Computed values

* Zn3Si2GeP6 in C2, No. 5: hybrid DFT (HSE06) calculated bandgap energy 1.35 eV
* KNO2 in P2_1/c, No. 14, (001) surface, t_film = 10.1 Å: DFT-PBEsol ionisation energy 5.10 eV
* Au2CsP in Cmcm, No. 63: MACE-MPA-0 (machine-learned potential) average volume per atom 33.2 Å^3/atom
* Zn2OSe in I-42d, No. 122: hybrid DFT (HSE06) E_f -1.11 eV atom⁻¹
* GeSSe in Pccm: PET-MAD-S 1.6+D3(BJ) (machine-learned potential) (remark: doubtful: it relaxed to a cell whose proportions differ from the given one's by over 8%) average volume per atom 28.0 Å^3/atom
* PbCaSrBaSe4 in P2/m, No. 10: mBJ (remark: doubtful) hole conductivity effective mass (directional harmonic mean) 0.621 m_0
* Co2TiSnO6 in R3: PBEsol+U (remark: doubtful: it includes the strain energy of another functional's geometry) energy relative to the composition-weighted average of CoTiO3 and CoSnO3 in their R-3 forms 24.00 meV per atom
* CaSrNI in R-3m, No. 166, (11-20) surface, t_film = 5.8 Å: HISS calculated minimum direct energy gap 1.475 eV
* CrV5 in P6_3/mmc, No. 194, (10-10) surface, t_film = 4.3 Å: DFT (LDA) vacuum work function 3.87 eV
* Fe2V6Zr in C2/m, No. 12: DFT (r2SCAN) near-Fermi-level density of states (DOS, window half-width ≈ 0.4 eV) 0.904 states/eV per atom
* FeMnCaSi2 in I-4m2, No. 119, Cr_Fe, site fraction 1/5: hybrid DFT (HSE06) (remark: doubtful: the cells may be in different spin or electronic states, so their differences needn't come from the stated change) near-Fermi-level density of states (DOS, window half-width ≈ 0.4 eV) 0.315 states/eV per atom, degree of spin polarisation around E_F 21.82 %, M_tot per cell 31.71 μB, largest on-site spin moment 3.659 μB
* FeCo5Ni2 in I4/mmm: PBEsol+SOC near-Fermi-level density of states (DOS, window half-width ≈ 0.2 eV) 1.191 states/eV per atom, largest on-site spin moment 2.564 μB, maximum absolute site-resolved orbital moment m_orb 0.081 μB
* Al3NiSc3Si2, slab model of the (10-10) surface, ~11 Å thick, indexed on the ordered crystal's axes: WC calculated bandgap energy 0.00 eV
* NiHf2C in Cmcm, No. 63, (110) surface, t_film = 13.1 Å: HISS calculated bandgap energy 0.00 eV
* Al2AsSb in R-3m, No. 166: hybrid DFT (HSE06) near-Fermi-level density of states (DOS, window half-width ≈ 0.2 eV) 0.301 states/eV per atom, mean Fermi velocity ⟨v_F⟩ 9.655 10⁵ m/s
* B8P6SbAs in Amm2, No. 38: DFT (r2SCAN) hole conductivity effective mass (directional harmonic mean) 0.266 m_0, energy relative to the composition-weighted average of B4P3As and B4P3Sb in their I-42m forms 7.571 meV per atom
* Lu4Pd3PtSi4 in C2: BEEF-vdW (remark: doubtful: it includes the strain energy of another functional's geometry) energy relative to the composition-weighted average of LuPtSi and LuPdSi in their I41md forms -0.073 meV per atom
* Al6CuNi3Pt2 in Cm, No. 8, Co_Pt (next to 8 Al, 1 Cu, 4 Ni and 1 Pt), site fraction 1/6: hybrid DFT (HSE06) near-Fermi-level density of states (DOS, window half-width ≈ 0.4 eV) 0.249 states/eV per atom
* AlYCO in R-3m, No. 166, (11-20) surface, t_film = 8.6 Å: hybrid DFT (HSE06) average nearest-neighbor distance ⟨d_NN⟩ 1.981 angstrom, film thickness (nucleus to nucleus) 6.933 angstrom, separation of the closest pair of atoms 1.738 angstrom
* cotunnite HfO2 in Pnma, Co substituting for Hf, 12.5% Co: DFT (r2SCAN) (remark: doubtful) M_tot per cell 5 μB
* La2Au4Ga3Sb in P-4m2: hybrid DFT (HSE06) near-Fermi-level density of states (DOS, window half-width ≈ 0.4 eV) 0.398 states/eV per atom
* Cr2Y2CSi2 in C2/m, No. 12: DFT-PBEsol calculated bandgap energy 0.00 eV
* In2Y3Sr in Pmc2_1, No. 26, (110) surface, t_film = 9.3 Å: DFT (r2SCAN) vacuum work function 3.38 eV
* Th2S2SeH2 in R-3m, sheet, 2 layers: optB86b-vdW ionisation energy 7.24 eV
* Co12MoNb2Ta in I4mm, No. 107, neutral V_Nb (site 1 of 2), 32-site supercell: DFT (r2SCAN) degree of spin polarisation around E_F -63.21 %, M_tot per cell 17.65 μB, largest on-site spin moment 1.325 μB
* Pd2AgZn in Fm-3m, Pt substituting for Pd, 1 in 16: r²SCAN+rVV10 energy of substitution 0.15 eV
* SnSr2O4 in P4_2/ncm, No. 138: DFT-PBEsol E_f -2.51 eV atom⁻¹
* PbCsBr3 in Cmcm, No. 63, (100) surface, t_film = 8.9 Å: DFT (r2SCAN) electron affinity 2.72 eV
* GaIn3Zn2Pd8Sc2 in Immm, No. 71: MACE-MPA-0 (machine-learned potential) (remark: doubtful: it relaxed to a cell whose proportions differ from the given one's by over 8%) E_f -0.66 eV atom⁻¹
* Hf4NbMoC4N2 in C2: hybrid DFT (HSE06) average volume per atom 11.5 Å^3/atom
* Rh3FeSc4 in I4/mmm, No. 139: DFT (r2SCAN) lattice parameter a 4.504 angstrom, c 12.72 angstrom
* CsRb2Au3As2 in R-3m, neutral Cs-on-Rb antisite, 32-atom cell, from the pure elements: MACE-MPA-0 (machine-learned potential) E_form 0.01 eV